{"formula": "Ba2SnTiO6", "sg": "P4mm, #99", "xc": "PBEsol+U", "structural energy difference relative to the Amm2 form [meV/atom]": -7.43}